Computed values

rhombohedral IrAuS2 [R-3m]
functional: vdW-DF3-opt1
remark: doubtful: it includes the strain energy of another functional's geometry
formation enthalpy: -0.42 eV atom⁻¹